[Co(H$_3$SiO$_4$)(OH)(H$_2$O)$_4$]+ (solvent: water) (octahedral, singlet, ligand bound by 1 O, protonated at O ×3; ligand, in any protonation state: silicate) was studied in B3LYP-D4/C-PCM with no outer waters, where its internuclear distance between the most positively charged H and the O bonded to it equals 0.974 Å, its E$_{ZPE}$ equals 436.6 kJ mol⁻¹ and its CN(Co) equals 6.

[Ba(C$_6$H$_5$O$_7$)(OH)(H$_2$O)$_6$]²⁻ dissolved in water (distorted bicapped square antiprismatic, singlet, ligand bound by 1 alcohol OH and 2 carboxyl O, protonated at coordinated alcohol O; ligand, in any protonation state: citrate) was studied in B3LYP-D4/C-PCM with no outer waters, where its internuclear distance between the most positively charged H and the O bonded to it equals 0.969 Å, its E$_{ZPE}$ equals 718.3 kJ mol⁻¹ and its CN(Ba) equals 10.0.